Calculated properties

## loss of one CH3CH(CH2)CH3 ligand from Al(CH3CH(CH2)CH3)2F* to form Al(CH3CH(CH2)CH3)F* and CH3CH(CH2)CH3* on aluminum-terminated Al3Ti(110)
RPBE//rev-vdW-DF2 results
reaction barrier measured from the adsorbed reactant: 0.25 eV
saddle-point energy with respect to the gaseous reactant: 0.05 eV

## CH3CH* → CH3* + CH* on the Mo/N-terminated β-Mo2N(001) surface
RPBE//rev-vdW-DF2 results
reaction barrier measured from the adsorbed reactant: 0.61 eV

## *TaHF4 → *TaF4 + *H on Al3Ta(110) (Al-terminated)
optB88-vdW//rev-vdW-DF2 results
remark: the same calculation in rev-vdW-DF2 missed its lab check
reaction barrier measured from the adsorbed reactant: 0.33 eV

## reaction Al(CH3CH(CH2)CH3)2(N(CH3)2)* → Al(CH3CH(CH2)CH3)2* + N(CH3)2* on Al/Sc-terminated Al3Sc(111)
rev-vdW-DF2 results
remark: this method missed its lab check
reaction barrier measured from the adsorbed reactant: 0.63 eV
saddle-point energy with respect to the gaseous reactant: -1.37 eV

## the reaction SiBr2Cl* → SiBr2* + Cl* on Si-terminated tetragonal MoSi2(112)
r2SCAN+rVV10//rev-vdW-DF2 results
remark: the same calculation in rev-vdW-DF2 missed its lab check; the saddle has no imaginary mode on a rigid slab
reaction barrier measured from the adsorbed reactant: 0.28 eV

## surface reaction SiH3N(C(CH3)(NCH3))(CH3)(ads) → Me-amd(ads) + SiH3(ads) on NiSi2(111) (Si termination), Me-amd: N,N'-dimethylacetamidinate
rev-vdW-DF2 results
remark: this method missed its lab check; it probably has a faster way to split
reaction barrier measured from the adsorbed reactant: 0.37 eV
saddle-point energy with respect to the gaseous reactant: -0.72 eV

## the reaction cyclo[C(CH2CH3)(O)CHCCHCH]* → cyclo[C(CH2CH3)(O)CCCHCH]* + H* on Rh(211)
RPBE//rev-vdW-DF2 results
reaction barrier measured from the adsorbed reactant: 0.42 eV

## elementary step CHNHCHC* + * → CCHNHC* + H* on Ni(111)
r2SCAN+rVV10//rev-vdW-DF2 results
remark: the same calculation in rev-vdW-DF2 missed its lab check
reaction barrier measured from the adsorbed reactant: 0.46 eV